r2SCAN+rVV10 predicts that a surface Ge atom (bonded to 3 Ge, and to Cl of the adsorbate; 0.7 Å below the adsorbate-free surface's top heavy atom) beside intact adsorbed TaCl5 on pristine p(2×2)-reconstructed Ge(100) with buckled dimers (adsorption density 0.78 nm⁻²) has a minimum Ge–Ge bond length of 2.46 Å, a d_max(Ge–Ge) of 2.48 Å and a distance from surface Ge to the bonded Cl atom of the adsorbate of 2.37 Å.